Formula	Space group	Case	Theory	Remark	Result
Rb5Hg19	I4/m, no. 87	Cd_Hg (4-fold site), 1 in every 19 substituted	DFT (PBEsol)	-	N(E) within ~0.4 eV of EF 0.362 states/eV per atom
LaMn4Al8	C2/m, no. 12	Ge_Al (10-fold site), 1 in every 16 substituted	DFT (PBEsol)	not the ground state	N(E) within ~0.4 eV of EF 0.709 states/eV per atom; spin polarization P close to the Fermi level -14.49 %; total spin magnetic moment of the cell 17.07 Bohr magnetons; max. atomic spin moment ms 2.226 Bohr magnetons
Nb4Rh	R-3m, no. 166	C_i (q = 0), simulation box of 35 atoms	vdW-DF-cx	-	N(E) within ~0.4 eV of EF 0.908 states/eV per atom
YTiIr2Al	I-4m2, no. 119	V_Ir (q = 0), simulation box of 25 atoms	DFT (r2SCAN)	-	N(E) within ~0.4 eV of EF 0.730 states/eV per atom
A15 Ta3Au	-	Nb_Au, doped with 6.25% niobium	hybrid DFT (HSE06)	-	N(E) within ~0.4 eV of EF 0.818 states/eV per atom
Mg5RhCu4	P4/mmm, no. 123	Mg_Cu (q = 0) (14-fold site), simulation box of 40 atoms	r2SCAN+SOC	-	N(E) within ~0.4 eV of EF 0.294 states/eV per atom
Pt2Ag3	P2/m, no. 10	-	r2SCAN+SOC	-	N(E) within ~0.4 eV of EF 0.476 states/eV per atom
Ti4SnSiN2	P-6m2, no. 187	P_N, 1 in every 8 substituted	hybrid DFT (HSE06)	-	N(E) within ~0.4 eV of EF 0.463 states/eV per atom
La2Pd3Ga4Sn	P-4m2, no. 115	H_i (q = 0), simulation box of 30 atoms	DFT (PBEsol)	-	N(E) within ~0.4 eV of EF 0.508 states/eV per atom
ZrNiGe2	P4/nmm	neutral Zr vacancy, 32-atom cell	hybrid DFT (HSE06)	-	N(E) within ~0.4 eV of EF 0.454 states/eV per atom
MgNiP	P6_3/mmc, no. 194	Te_P, 1 in every 8 substituted	DFT (PBEsol)	-	N(E) within ~0.4 eV of EF 0.448 states/eV per atom
ScPdIn5	P4/mmm, no. 123	Hf_Sc, 1 in every 4 substituted	DFT (LDA)	-	N(E) within ~0.4 eV of EF 0.431 states/eV per atom